Simulation summary

When H⁺ elimination from SeHF⁺ in vacuum to yield SeF is calculated with ωB97M-V//ωB97X-D3(BJ) (remark: not checked against measurements), the dissociation energy at 0 K is 6.66 eV.